Calculated properties

PBE0-D3(BJ)/SMD//B3LYP-D4 gives the aqueous cleavage of the Ta-O bond of TaO(OH)2-OTaO(OH)2 (a cluster model of Ta2O5) by acid hydrolysis with H3O⁺ (4 further explicit waters, etchant at 1 mol/L, hydrolysis) (remark: this method missed its lab check; includes the metal's uptake of water; the metal may hold too few waters; forms with a further bridge, which can be much lower, were left out) a ΔG of the reactant complex vs. separated reactants (25 °C) of -69.1 kJ/mol, a G(TS) − ΣG(isolated reactants) for Ta–O bond cleavage at 25 °C of -4.0 kJ/mol and a ΔGPC relative to isolated reactants (T = 25 °C) of -25.6 kJ/mol.
ωB97M-V/C-PCM//B3LYP-D4 gives the aqueous cleavage of the Si-N bond of Si(OH)3-NHBH2 (a cluster model of SiBN) by HF2⁻ (3 further explicit waters, etchant at 1 mol/L, associative path) (remark: this method missed its lab check) a ΔG of the reactant complex vs. separated reactants (25 °C) of 5.1 kJ/mol, a relative Gibbs energy of TS1 (Si-F formation, 25 °C, separated reactants taken as zero) of 55.5 kJ/mol, a G_rel of the 1st intermediate (adduct, T = 25 °C, referenced to separated reactants) of 29.1 kJ/mol, a Gibbs free energy change from the separated reactants to the second intermediate, an adduct, at 25 °C of 74.6 kJ/mol, a Gibbs free energy change from the isolated reactants to transition state 3 (silicon–nitrogen bond scission) at 25 °C of 74.3 kJ/mol and a ΔGPC relative to isolated reactants (T = 25 °C) of -48.8 kJ/mol.
ωB97M-V/C-PCM//B3LYP-D4 gives aqueous Si-O scission with the HF/H3O⁺ pair as the etchant (Si(OSiH3)3-OH cluster for SiO2) (1 M pre-complexed etchant, +3 explicit H2O, associative route) (remark: this method missed its lab check) a ΔG of the reactant complex vs. separated reactants (25 °C) of 30.6 kJ/mol, a G(TS1) − ΣG(isolated reactants) at 25 °C (Si–F bond formation and 2 H transfers) of 80.7 kJ/mol, a G_rel of the 1st intermediate (adduct, T = 25 °C, referenced to separated reactants) of 60.5 kJ/mol, a Gibbs free energy change from the separated reactants to the second intermediate, an adduct, at 25 °C of 41.0 kJ/mol, a Gibbs free energy change from the isolated reactants to transition state 3 (silicon–oxygen bond scission) at 25 °C of 42.2 kJ/mol and a ΔGPC relative to isolated reactants (T = 25 °C) of 6.1 kJ/mol.
r2SCAN-D4/SMD//B3LYP-D4 gives Si–N bond scission in aqueous Si(NH2)3-NHBH2, a molecular model of SiBN, by H2O with the aid of H3PO4 (3 further explicit waters, etchant at 1 mol/L) (remark: this method missed its lab check) a ΔG of the reactant complex vs. separated reactants (25 °C) of -15.5 kJ/mol and a ΔGPC relative to isolated reactants (T = 25 °C) of -106.6 kJ/mol.
PBE0-D3(BJ)/SMD//B3LYP-D4 gives F⁻ attack on a Si(OH)F2-OSiH3 cluster representing SiO2 with Si–O bond rupture in aqueous medium (with 3 extra explicit water molecules and 1 M etchant, via an associative route) (remark: this method missed its lab check) a ΔG of the reactant complex vs. separated reactants (25 °C) of 8.4 kJ/mol, a G_rel of the 1st intermediate (adduct, T = 25 °C, referenced to separated reactants) of -9.1 kJ/mol, a ΔG‡(TS2) with respect to the separated reactants for Si–O bond formation at 25 °C of 21.8 kJ/mol, a Gibbs free energy change from the separated reactants to the second intermediate, an adduct, at 25 °C of 23.0 kJ/mol, a Gibbs free energy of TS3 (2 H transfers) relative to the separated reactants at 25 °C of 58.1 kJ/mol and a G(INT3, adduct) − G(separated reactants) at 25 °C of 43.0 kJ/mol.
ωB97M-V/SMD//B3LYP-D4 predicts that aqueous Si-N acid hydrolysis of Si(NHSiH3)2(OH)-NHSiH3 (SiN cluster model) with H3O⁺ (with 3 extra explicit water molecules and 1 M etchant, via an associative route) (remark: this method missed its lab check) has a ΔG of the reactant complex vs. separated reactants (25 °C) of 21.8 kJ/mol, a relative Gibbs energy of TS1 (Si-O formation, 25 °C, separated reactants taken as zero) of 47.3 kJ/mol, a Gibbs energy of the addition intermediate at 25 °C measured from the isolated reactants of 37.2 kJ/mol, a ΔG(isolated reactants → transition state 2) for cleavage of the Si–N bond at 25 °C of 39.7 kJ/mol and a ΔGPC relative to isolated reactants (T = 25 °C) of -27.3 kJ/mol.
DLPNO-CCSD(T)/CBS//B3LYP-D4 plus ωB97M-V/SMD solvation predicts that Si–O bond cleavage in Si(OH)3-OSiH3 (a cluster model of SiO2) by HCl in aqueous solution (1 M pre-complexed etchant, +3 explicit H2O, associative route) (remark: this method missed its lab check) has a ΔG of the reactant complex vs. separated reactants (25 °C) of 13.9 kJ/mol, a G(TS1) − ΣG(isolated reactants) at 25 °C (Si–Cl bond formation and 2 H transfers) of 85.8 kJ/mol, a ΔG(isolated reactants → transition state 2) for cleavage of the Si–O bond at 25 °C of 86.9 kJ/mol and a ΔGPC relative to isolated reactants (T = 25 °C) of 49.6 kJ/mol.
ωB97M-V/SMD//B3LYP-D4 predicts that the aqueous cleavage of the Si-N bond of SiF3-NHSiH3 (a cluster model of silicon nitride) by acetic acid (with 3 extra explicit water molecules and 1 M etchant, via an associative route) (remark: this method missed its lab check) has a ΔG of the reactant complex vs. separated reactants (25 °C) of 22.8 kJ/mol, a G_rel of the 1st intermediate (adduct, T = 25 °C, referenced to separated reactants) of 12.2 kJ/mol, a Gibbs free energy change from the separated reactants to the second intermediate, an adduct, at 25 °C of 18.8 kJ/mol, a G(INT3, adduct) − G(separated reactants) at 25 °C of -11.5 kJ/mol, a Gibbs energy of the Si–O bond-forming transition state TS4 referenced to infinitely separated reactants at 25 °C of 7.5 kJ/mol and a ΔG of adduct intermediate IM4 with respect to the separate reactants at 25 °C of -8.6 kJ/mol.